tetragonal Hf0.5Zr0.5O2:Ce (P42/nmc, Ce at 25% of cations), zero external stress, random alloy modelled by one Hf12Zr12Ce8O64 SQS / DFT-LDA / shortest edge of the pseudocubic cell: 5.106 Å / middle edge of the pseudocubic cell: 5.113 Å / longest edge of the pseudocubic cell: 5.165 Å
monoclinic (P21/c) ZrO2 with Y on 6.25% of the cation sites and Ta on 6.25% of the cation sites, clamped to the polar phase's (001) plane at +2% biaxial strain, in its own lowest orientation, one quasi-random Zr28Y2Ta2O64 cell / r2SCAN+rVV10 (remark: not checked against measurements) / shortest edge of the pseudocubic cell: 5.160 Å / middle edge of the pseudocubic cell: 5.170 Å / longest edge of the pseudocubic cell: 5.379 Å